Task: estimate the r2SCAN on HSE06 geometries result for the (F_O + Lu_Hf) complex in baddeleyite-type HfO₂ (charge +1, spin 1/2, on the O site with 3 Hf at a mean 2.08 Å, about C1 symmetry, nucleus: O with 3 Hf at 2.06 to 2.17 Å, 2.52 Å from the atom with the most spin) (remark: in a test radical the isotropic part was over 25% off the all-electron value).
Answer: isotropic ¹⁷O hyperfine coupling a -35.2 MHz and axial ¹⁷O hyperfine coupling b (A∥ = a + 2b) -31.3 MHz

Task: estimate the HSE06 hybrid DFT result for the (La_Zr + Ti_Hf) complex in ordered Hf₀.₅Zr₀.₅O₂ (Pc) (polar orthorhombic phase, Hf and Zr in alternate (001) planes, charge -2, spin 1/2, about C1 symmetry, nucleus: O with 1 Ti at 2.10 Å, 2 Zr at 2.13 to 2.26 Å and 1 Hf at 2.21 Å, 2.1 Å from the atom with the most spin).
Answer: isotropic ¹⁷O hyperfine coupling a 2.74 MHz, axial ¹⁷O hyperfine coupling b (A∥ = a + 2b) -1.63 MHz, quadrupole coupling eQVzz/h of ¹⁷O -1.29 MHz, field-gradient asymmetry η 0.38 and net spin on the atom (in its Voronoi cell) 0.013 electrons

Q: What does r2SCAN on HSE06 geometries give for the (Cl_O + Zn_Al) complex in alpha-Al₂O₃ (charge +1, spin 1/2, about C1 symmetry, nucleus: O with 3 Al at 1.82 to 1.92 Å, 2.68 Å from the atom with the most spin) (remark: in a test radical the isotropic part was over 25% off the all-electron value)?
A: The isotropic ¹⁷O hyperfine coupling a is -5.65 MHz and the axial ¹⁷O hyperfine coupling b (A∥ = a + 2b) is -5.98 MHz.

Task: estimate the PBEsol on HSE06 geometries result for the (La_Zr + Nb_Zr) complex in monoclinic ZrO₂ (P2₁/c) (charge -1, spin 1/2, about C1 symmetry, nucleus: O with 1 Nb at 2.04 Å and 2 Zr at 2.10 to 2.14 Å, 2.04 Å from the atom with the most spin).
Answer: isotropic ¹⁷O hyperfine coupling a 3.66 MHz, axial ¹⁷O hyperfine coupling b (A∥ = a + 2b) -3.19 MHz, quadrupole coupling eQVzz/h of ¹⁷O -1.51 MHz and net spin on the atom (in its Voronoi cell) 0.032 electrons